Calculated properties

compound  functional  remark  energy referenced to the bulk hexagonal wurtzite (P63mc) crystal [meV per cation]
bulk body-centred tetragonal (P42/mnm) ZnO  one-shot HSE06 on r²SCAN+rVV10 orbitals and geometries  not checked against measurements  50.7